Au4Pd2Ca in I4/mmm, no. 139, (101) face, slab thickness = 4.2 Å
functional: rev-vdW-DF2
remark: doubtful
average DOS within approximately ±0.2 eV of the Fermi level: 0.428 states/eV per atom

Pt3Cu7 in C2/m, (010) surface, 5.6 Å film
functional: GGA-PBEsol
average DOS within approximately ±0.2 eV of the Fermi level: 0.556 states/eV per atom

Cu2BaSi in P63/mmc, no. 194, (10-10) face, slab thickness = 10.7 Å
functional: GGA-PBEsol
average DOS within approximately ±0.2 eV of the Fermi level: 0.418 states/eV per atom

U3Si in I4/mcm, (101) surface, 4.8 Å film
functional: PBEsol+SOC
average DOS within approximately ±0.2 eV of the Fermi level: 2.948 states/eV per atom

Ni3Si4 in C2/m, no. 12, (001) face, slab thickness = 17.9 Å
functional: GGA-PBEsol
average DOS within approximately ±0.2 eV of the Fermi level: 0.312 states/eV per atom

Cu2Pd in I4/mmm, no. 139
functional: GGA-PBEsol
average DOS within approximately ±0.2 eV of the Fermi level: 0.288 states/eV per atom
average electron speed at the Fermi level: 8.333 10⁵ m/s

BiSnAg in R-3m, no. 166
functional: LDA
average DOS within approximately ±0.2 eV of the Fermi level: 0.292 states/eV per atom

PuSrO4 in R-3m, no. 166
functional: GGA-PBEsol
remark: doubtful
average DOS within approximately ±0.2 eV of the Fermi level: 0.965 states/eV per atom
near-E_F spin polarization: 100 %

PtPd2Au in C2/m, (11-20) surface, 8.3 Å film
functional: GGA-PBEsol
average DOS within approximately ±0.2 eV of the Fermi level: 1.673 states/eV per atom

Zr2Ni3Sn2 in R3m, (11-20) surface, 10.9 Å film
functional: GGA-PBEsol
average DOS within approximately ±0.2 eV of the Fermi level: 0.760 states/eV per atom

VRh5 in Cmmm, (010) surface, 11.2 Å film
functional: r²SCAN
average DOS within approximately ±0.2 eV of the Fermi level: 0.941 states/eV per atom

PdRh2Si2 in P4/mbm, no. 127, (101) face, slab thickness = 10.3 Å
functional: HISS
average DOS within approximately ±0.2 eV of the Fermi level: 0.284 states/eV per atom

ZnW4Ta5, (101)-cut slab, thickness ≈ 13 Å, indexed as {510} in the underlying cubic cell, Hf substituted for the outermost Ta
functional: HISS
average DOS within approximately ±0.2 eV of the Fermi level: 0.535 states/eV per atom

V3C in Pnma, no. 62, (010) face, slab thickness = 6.5 Å
functional: GGA-PBEsol
average DOS within approximately ±0.2 eV of the Fermi level: 0.933 states/eV per atom

MgYSn2 in I4/mmm
functional: GGA-PBEsol
average DOS within approximately ±0.2 eV of the Fermi level: 0.421 states/eV per atom
average electron speed at the Fermi level: 6.375 10⁵ m/s

NiHfGe in P63mc, no. 186, (10-10) face, slab thickness = 14.0 Å
functional: r²SCAN
average DOS within approximately ±0.2 eV of the Fermi level: 0.449 states/eV per atom

Hf3N2 in R-3c, no. 167, (10-11) face, slab thickness = 9.1 Å
functional: LDA
average DOS within approximately ±0.2 eV of the Fermi level: 0.511 states/eV per atom

Au2In2SnBi in R3m
functional: GGA-PBEsol
average DOS within approximately ±0.2 eV of the Fermi level: 0.337 states/eV per atom
G_H: 14.83 GPa
aggregate Young's modulus Y (VRH): 41.68 GPa
elastic stiffness coefficient c11: 93.52 GPa
elastic stiffness coefficient c12: 60.59 GPa
elastic stiffness coefficient c13: 65.53 GPa

Al4CoRh5 in P4/mmm, no. 123, (110) face, slab thickness = 4.2 Å
functional: vdW-DF
average DOS within approximately ±0.2 eV of the Fermi level: 0.800 states/eV per atom
near-E_F spin polarization: -33.16 %
largest local magnetic moment (spin contribution): 1.953 μ_B

Sn4AuSb2 in C2/m, no. 12, (100) face, slab thickness = 5.9 Å
functional: r²SCAN
average DOS within approximately ±0.2 eV of the Fermi level: 0.234 states/eV per atom

Al2Fe3 in Fdd2, no. 43
functional: r²SCAN
average DOS within approximately ±0.2 eV of the Fermi level: 0.522 states/eV per atom
near-E_F spin polarization: -51.68 %
largest local magnetic moment (spin contribution): 2.486 μ_B

ordered SrMg0.8Zn0.2 in P4/mmm, no. 123, (101) face, slab thickness = 8.0 Å
functional: r²SCAN
remark: doubtful
average DOS within approximately ±0.2 eV of the Fermi level: 1.202 states/eV per atom

RhPd8 in I4/mmm
functional: MVS
average DOS within approximately ±0.2 eV of the Fermi level: 2.246 states/eV per atom

Nb2Ta6Ti in P-3m1, no. 164, (11-20) face, slab thickness = 9.2 Å
functional: GGA-PBEsol
remark: doubtful
average DOS within approximately ±0.2 eV of the Fermi level: 1.409 states/eV per atom